At the r2SCAN (CP2K, on a learned potential's structure) level, the silicon atom hopping along the O-Si⁴⁺-O linkage in model A of the amorphous SiO2 network (around site 80, Si-O-Si bond angles of 138° and 171°) shows a formation energy relative to the atom in crystalline Si of 3.68 eV and an energy change in the hop of 0.268 eV.